## ordered Hf₀.₅Zr₀.₅O₂ (Pc), C_{O}–C_{O}, polar orthorhombic phase, Hf and Zr in alternate (001) planes, charge +4, at a 4-fold site of O, C1 symmetry, local vibrational mode: the 4th highest of 4
r2SCAN meta-GGA results
remark: its lab check passed, but had no case like this; the structure may be metastable in r2SCAN; may lie within the host's longitudinal optical band
¹²C→¹³C isotope shift of the harmonic frequency with both defect C atoms substituted: -14.5 cm-1

## ZB GaAs, Zn_{Ga}–Liᵢ, charge 0, C2v symmetry, local vibrational mode: the 3rd highest of 3
r2SCAN meta-GGA results
isotope shift Δω of the harmonic mode frequency for the ⁶Li defect relative to the ⁷Li defect: 25.0 cm-1